DFT results

[DFT (PBE)] YVO3 [Imma, orthorhombic] (remark: doubtful: it includes the strain energy of another functional's geometry): E_f = -3.1 eV atom⁻¹
[MACE-MPA-0 (machine-learned potential)] Sc2SeTe2 [R-3m] (remark: doubtful: it includes the strain energy of another functional's geometry): E_f = -1.3 eV atom⁻¹
[DFT-LDA] rocksalt NdSe [Fm-3m, cubic]: N(E) within ~0.2 eV of EF = 2.525 states/eV per atom, avg. Fermi velocity vF = 0.884 10⁵ m/s, spin polarization around the Fermi energy = 92.02 %, largest on-site spin moment = 3.835 Bohr magnetons; vs observed: ordered moment 1.57 μB (cubic, for Nd, 4.2 K)
[HSE06@PBE] Zn6S3SeTe2 [P3m1, trigonal], -1.6% biaxial strain in the (0001) plane: theoretical band gap = 1.1 eV